First-principles data

| Formula | Space group | System | Theory | Remark | Result |
|---|---|---|---|---|---|
| pair of neutral Si and Ar atoms in vacuum | - | lowest electronic state found, classical scattering by the repulsive part of the potential, by centre-of-mass energy | scalar-relativistic PBE0 | not checked against measurements | transport cross section at 100 eV 3.35 Å²; transport cross section at 300 eV 1.77 Å²; transport cross section at 1000 eV 0.766 Å²; transport cross section at 3000 eV 0.322 Å² |
| reaction Me-amd* + HI* → HMe-amd* + I* on Ni(111) | - | HMe-amd: N,N'-dimethylacetamidine, Me-amd: N,N'-dimethylacetamidinate | r²SCAN+rVV10//rev-vdW-DF2 | not checked against measurements | reaction energy at infinite separation of the adsorbed species -1.80 eV |
| gaseous SbCl2(NCO)⁺ | - | doublet, cation of: dichloro(isocyanato)antimony | ωB97X-D3(BJ) | - | Hirshfeld charge q(Sb) 0.83 e; Hirshfeld partial charge on each chlorine atom 0.07 e; Hirshfeld charge on the isocyanato ligand 0.05 e; Hirshfeld spin population on the Sb atom 0.42; Hirshfeld spin population on each Cl atom 0.17; Hirshfeld spin population on the isocyanato ligand 0.24 |
| amorphous HfO2 surface bearing 6.7 OH groups per nm² | - | reaction SiMe3(OMe) → SiMe3* + OMe* (with further changes of bonds; SiMe3(OMe) = methoxytrimethylsilane), 1.19 nm² cell | r²SCAN+rVV10 | this method missed its lab check on barriers; a lower path may exist; one patch of a glass that a learned potential made | activation barrier from the adsorbed state 1.29 eV; transition-state energy relative to the separated reactants 0.01 eV |
| the 180° domain wall on (31-40) in wurtzite BN | - | an IDB* with a kink every 3½ cells, whose step moves those kinks, at -2% biaxial strain across the polar axis | PBEsol | not checked against measurements | domain wall formation energy per unit area 996.6 mJ/m²; DW migration barrier (whole wall, one step) 478.7 mJ/m²; polarization jump across the domain wall 441.7 μC/cm² |
| a-SiO2 slab carrying 1.4 free OH per nm² of surface | - | etch step (*O)2SiF2 + HF(g) → (*O)SiF3 + *OH (HF breaking the Si-O back bond, with a neighbouring group of the surface as the proton's relay; once the site has reacted with 1 HF), at the Si that starts bonded to F at 1.58, F at 1.58, O at 1.59 and O at 1.60 Å, whose 1.60 Å bond breaks, 1.45 nm² cell | RPBE//r²SCAN+rVV10 | r2SCAN+rVV10 missed its lab check on barriers; one patch of a glass that a learned potential made; one site of one small amorphous model; other bonds change too; the surface is metastable, as it has a lower form | activation energy from the adsorbed state 1.42 eV; transition-state energy relative to the separated reactants 1.22 eV; overall activation barrier ΔE‡ (largest uphill difference between any state and a subsequent one) 1.51 eV |
| amorphous Al2SiO5 | - | one triplet O2 molecule | PBE0-D3(BJ) on r²SCAN+rVV10 geometries | not checked against measurements; a learned potential made the glass; the search can miss sites where the gas takes an electron or reacts | median permeation barrier over 5 cells (highest point on the lowest-barrier path through the glass, relative to the free gas) 2.60 eV |
| the reaction SiC* → C* + Si* on Al-terminated Al3Ti(110) | - | - | rev-vdW-DF2 | - | length of the breaking C-Si bond in the transition state 2.86 Å; magnitude of the imaginary vibrational wavenumber at the saddle point, slab kept rigid 103 cm⁻¹; net charge on the adsorbate at the saddle point (Bader partitioning) -3.55 e; ZPE correction to the forward barrier -0.03 eV |
| H3PO4 attack on cluster-modeled low-k organosilicate (Si(OSiH3)2(CH3)-OSiH3) in water with Si-O bond rupture | - | 3 further explicit waters, etchant at 1 mol/L, associative path | PBE0-D3(BJ)/SMD//B3LYP-D4 | this method missed its lab check; in ωB97M-V/SMD it lies below a neighboring minimum, so is no barrier from that side | Gibbs free energy of the first transition state (Si-O bond formation) relative to the separated reactants at 25 °C 79.5 kJ/mol |
| vapor-phase elimination of atomic Cl from InClI2 to give InI2 | - | - | CCSD(T)//ωB97X-D3(BJ) | not checked against measurements | dissociation energy at 0 K 3.61 eV |
| self-localized holes in the peroxide configuration (q = +2) in an amorphous In-Ga-O network with 2 In to every 1 Ga | - | on atoms within a few Å of an O site at the top of the valence band, originally bonded to In at 2.02 Å, In at 2.07 Å, In at 2.14 Å | r2SCAN | a learned potential made the glass; not checked against measurements, and a related check on crystals missed; a single hole may be bound too weakly; one site in one model | effective Hubbard correlation energy U of the defect -0.30 eV |
| gaseous IrBr⁺ | - | quartet, cation of: iridium monobromide | ωB97X-D3(BJ) | - | d(Ir–Br) 2.224 Å |
| a (100) superlattice of rutile TiO2 and HfO2 | - | 2 and 1 cation planes in turn, stress-free, space group Pnn2, the ideal rutile cell's axes | LDA | not checked against measurements; the rutile cell can't hold a distortion that may lower it; undoped rutile TiO2 comes out much too soft | mean Ti polar displacement along the a axis 0.000 Å; average polar shift of Ti in the b direction 0.000 Å; polar displacement parallel to c averaged over titanium sites 0.130 Å |
| otherwise H-covered Si(111) | - | reaction SiH3Cl(g) → SiH3* + Cl* (dissociative adsorption) at two neighbouring top atoms (bare Si and bare Si), 1.15 nm² cell | transition-state theory on rev-vdW-DF2//r²SCAN+rVV10 | r2SCAN+rVV10 missed its lab check on barriers | decadic logarithm of the rate per available site in 1/s, from the gas phase over the barrier, at 1 Torr and 400 °C 3.7; decadic logarithm of the rate per available site in 1/s, from the gas phase over the barrier, at 1 Torr and 600 °C 3.4; decadic logarithm of the rate per available site in 1/s, from the gas phase over the barrier, at 1 Torr and 800 °C 3.2; decadic logarithm of the rate per available site in 1/s, from the gas phase over the barrier, at 1 Torr and 1000 °C 3.1 |
| perovskite SrTiO3:La,Al (4 La_Sr + 4 Al_Ti per 8 f.u.) | - | one quasi-random cell, stress-free, space group Cc, pseudocubic axes a ≤ b ≤ c | LDA | not checked against measurements; omits the quantum motion that keeps real SrTiO3 non-polar; includes local shifts around the defects | mean Ti polar displacement along the a axis 0.008 Å; average polar shift of Ti in the b direction 0.016 Å; polar displacement parallel to c averaged over titanium sites 0.016 Å; ionic contribution to the polarization based on formal charges 1.4 μC/cm² |
| alpha-Al2O3 | - | H_i–F_O center, charge -1, spin 1/2, about C1 symmetry, nucleus: H with 1 Al at 1.58 Å, part of the defect, 2.17 Å from the atom with the most spin | r²SCAN on HSE06 geometries | this charge is never the stable one | ¹H isotropic hyperfine coupling constant 52.1 MHz; ¹H anisotropic hyperfine constant b (A∥ = a + 2b) 14.6 MHz; integrated spin magnetization in the atom's Voronoi volume 0.139 electrons |
| one P atom in Pt(111) (substitutional site, top surface layer) | - | P relaxes off the site | r²SCAN+rVV10 on rescaled rev-vdW-DF2 geometries | the same calculation in rev-vdW-DF2 missed its lab check on pure metals | reaction energy of P-for-Pt substitution by PH3 gas, with 3/2 H2(g) and solid Pt as by-products -0.98 eV; solute segregation energy (zero at the corresponding site 4.6 Å deep, negative where this site is more stable) -0.69 eV |
| Pca2_1 ZrO2 (100) slab in vacuum (6 cation layers) | - | polar axis c, 1×2 cell, bare, doped with 1 Ti for Zr per 51 Å² cell, dopants in the second cation layer | r²SCAN+rVV10 | not checked against measurements; the doped film is only metastable; the k-mesh can miss a band edge | IE (dopant-side face) 7.56 eV; ionization energy at the surface far from the dopants 7.58 eV; EEA at the dopant-side face 4.12 eV; electron affinity χ on the far side of the film 4.14 eV; calculated energy gap (counting any surface states) 3.44 eV |
| Au adatom on a free-standing 1H-WSe2 monolayer with a nearest-neighbour Se divacancy in the top layer | - | where it lands from above | r²SCAN+rVV10 | - | Bader effective charge of Au, positive for electron loss -0.35 e; Hirshfeld magnetic moment of Au 0.07 Bohr magnetons; total magnetisation 1 Bohr magnetons; shortest Au–W interatomic distance 2.69 Å |
| gadolinium-doped tetragonal ZrO2 (space group P42/nmc) with Gd on 12.5% of its cation sites and compensating vacancies on 3.12% of its O sites | - | clamped to the polar phase's (001) plane at 0% biaxial strain, in its own lowest orientation, one quasi-random Zr28Gd4O62 cell | HSE06 on r²SCAN+rVV10 geometries | not checked against measurements; the tetragonal cell is distorted, and is tetragonal only on average; 4f levels left out | calculated energy gap (counting any defect levels) 5.47 eV |
| a single Ni adatom on Mo(110) | - | - | r²SCAN+rVV10 | this method missed its lab check on metal adatoms | atomic adsorption energy with respect to the isolated atom (negative means binding) -4.481 eV |
| electron-impact fragmentation of SbOBr gas into the cation SbO⁺ and the atomic anion Br⁻ | - | - | B2GP-PLYP-D3(BJ)//ωB97X-D3(BJ) | not checked against measurements | thermochemical reaction threshold ΔE(0 K) 7.56 eV |
| cubic Y2O3 | Ia-3 | Sb_Y, charge 0, on the Y site with 6 O at 2.28 Å, atom: O with 3 Y at 2.17 to 2.26 Å and 1 Sb at 2.52 Å, 2.5 Å from the defect | HSE06 ΔSCF on r²SCAN geometries | such values missed their lab check | ΔBE(O 1s) vs. defect-free bulk -0.43 eV |
| amorphous indium gallium zinc oxide with an atomic ratio of In:Ga:Zn = 1:3:6 | - | O atom (bonded to 1 Ga and 2 Zn at 1.83 to 1.96 Å), defect-free, quenched sample 1 | r2SCAN | such values missed their lab check; a learned potential made the glass | ¹⁷O quadrupole coupling C_Q (eQV_zz/h) 5.63 MHz; EFG asymmetry parameter η 0.30 |
| an isolated pair of neutral Ru and Bi atoms | - | lowest electronic state found, relative to the separate atoms | scalar-relativistic r²SCAN | not checked against measurements | interatomic potential at 0.9 Å 489.6 eV; interatomic potential at 1 Å 311.8 eV; interatomic potential at 1.1 Å 203.0 eV |
| amorphous hydrogenated silicon carbonitride (a-SiCN:H) containing 39 at.% hydrogen (Si36N22C28H54 model) | - | reaction Si-CH3 + CH3OH → Si-OCH3 + CH4 of one molecule with one Si-CH3 bond, at one 1.87 Å bond picked as typical, with the attacked Si bonded to 1 N and 3 C, and the leaving C to 3 H and 1 Si at angles of 111°, 111° and 112° to the bond, before the molecule comes | r²SCAN+rVV10 | the glass is a bond-switching model | Bader charge on Si at the site of attack 2.88 e; net atomic charge of the leaving C from Bader analysis -0.70 e |
| regular near-interfacial C-C bond in SiO2-on-4H-SiC model 4 (polar basal planes) | - | 1.1 Å into the 4H-SiC from interface 1, the Si face, (0001), of 4H-SiC against SiO2, total charge 0, reaction: C-C + HCl → C-Cl + H-C | r²SCAN+rVV10 | one path at one site in one model; not checked against measurements | relative energy of the initial state (zero: separated neutral site and HCl gas molecule) 0.59 eV; transition-state energy relative to the isolated neutral site and gas-phase HCl 4.99 eV |
| pair of neutral V and Tc atoms in vacuum | - | lowest electronic state found, relative to the separate atoms | scalar-relativistic LDA | not checked against measurements | interatomic potential at 1.2 Å 23.96 eV; interatomic potential at 1.3 Å 9.229 eV; interatomic potential at 1.4 Å 0.658 eV; interatomic potential at 1.5 Å -4.030 eV; interatomic potential at 1.6 Å -6.331 eV |
| NiAl(110) slab with one P atom substituted at the Al site 2.1 Å below its Al/Ni-terminated surface | - | - | BEEF-vdW on rescaled rev-vdW-DF2 geometries | the same calculation in rev-vdW-DF2 missed its lab check on pure metals | reaction energy of P-for-Al substitution by PH3 gas, with 3/2 H2(g) and solid Al as by-products 0.75 eV; solute segregation energy (zero at the corresponding site 4.2 Å deep, negative where this site is more stable) -0.32 eV |
| Al_Si at the CoSi2(111) (Si-terminated)/TaN(0001) (WC-type, Ta-terminated) coincidence interface | - | one solute atom per 0.86 nm², matched at 7:12 surface cells, rotated by 10.9°, TaN strained by -2.2% and -2.2% | RPBE | the same calculation in r2SCAN missed its lab check; an idealized interface, with no sites tried inside the TaN; the conductor would break within itself first | Rice-Wang change in work of separation per solute atom, solute on the CoSi2 fracture surface (negative if embrittling) 0.29 eV |
| surface step N2H4* + O* → NH2NH* + OH* on the (10-15) face of ruthenium | - | - | rev-vdW-DF2 | the barrier may be too low, as DFT didn't follow the whole path | length of the breaking N-H bond in the transition state 1.41 Å; transition-state H–O distance for the bond being formed 1.15 Å; magnitude of the imaginary vibrational wavenumber at the saddle point, slab kept rigid 676 cm⁻¹; net charge on the adsorbate at the saddle point (Bader partitioning) -0.76 e; ZPE correction to the forward barrier -0.14 eV |
| Hf(NMe2)4 adsorbed on Ir(111), with a quarter layer of O in fcc hollows (2×2) | - | coverage 0.98 per nm², intact | r²SCAN+rVV10 | - | E_def,surf 0.74 eV; deformation energy of the adsorbate 3.18 eV; interaction energy (E_int) of the distorted fragments, adsorbate and surface -7.67 eV; nonlocal dispersion contribution to the adsorption energy -1.53 eV |